| Crystal | System | Theory | Remark | Result |
|---|---|---|---|---|
| the aqueous cleavage of the In-O bond of In(OH)2(H2O)-OIn(OH)2(H2O) (a cluster model of In2O3) by two HF | 3 further explicit waters, etchant at 1 mol/L, its parts already together, an alternative to the lowest path found, a path on which the metal first binds the new group | r2SCAN-D4/SMD//B3LYP-D4 | this method missed its lab check; the metal has fewer neighbors than in many solids, so may react far more easily than its film; the metal may hold too few waters; ωB97M-V's barriers on metals are below measured ones; forms with a further bridge, which can be much lower, were left out | Gibbs energy barrier at 25 °C (largest rise from the reactants or any minimum reached first) 49.8 kJ/mol |
| oxidation of Si(SiH3)F2-H at its Si-H bond by H2O2 with added NH3 in aqueous solution (cluster model of Si) | 3 further explicit waters, etchant at 1 mol/L, its parts already together, multistep oxidation | PBE0-D3(BJ)/SMD//B3LYP-D4 | this method missed its lab check | Gibbs energy barrier at 25 °C (largest rise from the reactants or any minimum reached first, even off the path) 52.6 kJ/mol; log10 of the Eyring rate per bond in s⁻¹ (25 °C, 1 mol/L of preassociated etchant) 3.6 |
| oxidation of the Si–Ge bond in the SiGe cluster model Si(GeH3)(OH)2-GeH3 by H2SO5 in aqueous solution | 3 further explicit waters, etchant at 1 mol/L, its parts already together, multistep oxidation | PBE0-D3(BJ)/SMD//B3LYP-D4 | this method missed its lab check; ωB97M-V's barriers for Ge and SiGe are far above those from measured etch rates | Gibbs energy barrier at 25 °C (largest rise from the reactants or any minimum reached first) 68.2 kJ/mol; log10 of the Eyring rate per bond in s⁻¹ (25 °C, 1 mol/L of preassociated etchant) 0.8 |
| reaction of the F⁻ anion with Sn(OH)3–OSn(OH)3 (model compound for SnO2) that cleaves the Sn–O linkage in water | 3 further explicit waters, etchant at 1 mol/L, a path on which the metal first binds the new group | ωB97M-V/SMD//B3LYP-D4 | this method missed its lab check; the metal has fewer neighbors than in many solids, so may react far more easily than its film; the metal may hold too few waters; ωB97M-V's barriers on metals are below measured ones; forms with a further bridge, which can be much lower, were left out | Gibbs energy barrier at 25 °C (largest rise from the reactants or any minimum reached first) 47.9 kJ/mol; log10 of the Eyring rate per bond in s⁻¹ (25 °C, 1 mol/L of etchant) 4.4 |